Computed values

* Ta4CN (C2/m): DFT (r2SCAN) electrons per atom (filled shells, Ta 5d) 3.6, band centre from the Fermi level (filled shells, Ta 5d) -3.24 eV, electrons per atom (filled shells, C 2p) 3.3, band centre from the Fermi level (filled shells, C 2p) -5.34 eV, electrons per atom (filled shells, N 2p) 4.1, band centre from the Fermi level (filled shells, N 2p) -6.95 eV
* PbLi₂GeSe₂S₂ (C2): DFT (r2SCAN) electrons per atom (filled shells, Pb 6s) 1.9, band centre from the valence band top (filled shells, Pb 6s) -7.11 eV, electrons per atom (filled shells, Pb 6p) 1.5, electrons per atom (filled shells, Ge 4s) 1.2, band centre from the valence band top (filled shells, Ge 4s) -9.61 eV, electrons per atom (filled shells, Ge 4p) 2.2
* Al₈Fe₄Th (I4/mmm): DFT (r2SCAN) electrons per atom (filled shells, Al 3p) 2.2, band centre from the Fermi level (filled shells, Al 3p) -3.68 eV
* GaAu₂Ca₂ (Immm): DFT (r2SCAN) electrons per atom (filled shells, Au 5d) 9.7, band centre from the Fermi level (filled shells, Au 5d) -4.97 eV, electrons per atom (filled shells, Ga 4s) 1.6, band centre from the Fermi level (filled shells, Ga 4s) -6.16 eV, electrons per atom (filled shells, Ga 4p) 3.1, band centre from the Fermi level (filled shells, Ga 4p) -2.34 eV
* Zn₁₀Ag₂Y (Fmmm): DFT (r2SCAN) electrons per atom (filled shells, Y 4d) 2.9, band centre from the Fermi level (filled shells, Y 4d) -1.96 eV, electrons per atom (filled shells, Ag 4d) 9.8, band centre from the Fermi level (filled shells, Ag 4d) -5.48 eV, electrons per atom (filled shells, Zn 3d) 10, band centre from the Fermi level (filled shells, Zn 3d) -7.60 eV
* BaMo₂O₁₄P₃ (Cc): r2SCAN+U electrons per atom (filled shells, Ba 5p) 6.0, band centre from the valence band top (filled shells, Ba 5p) -11.22 eV, electrons per atom (filled shells, Mo 4d) 3.4, band centre from the valence band top (filled shells, Mo 4d) -5.16 eV, electrons per atom (filled shells, P 3p) 1.1, band centre from the valence band top (filled shells, P 3p) -6.24 eV
* SrLaSi4N7 (P63mc): DFT (r2SCAN) electrons per atom (filled shells, N 2p) 4.4, band centre from the valence band top (filled shells, N 2p) -3.10 eV
* Ga₂Pd₇Zr (I4/mmm): DFT (r2SCAN) electrons per atom (filled shells, Zr 4d) 2.7, band centre from the Fermi level (filled shells, Zr 4d) -3.31 eV, electrons per atom (filled shells, Pd 4d) 9.3, band centre from the Fermi level (filled shells, Pd 4d) -3.30 eV, electrons per atom (filled shells, Ga 4s) 1.2, band centre from the Fermi level (filled shells, Ga 4s) -7.18 eV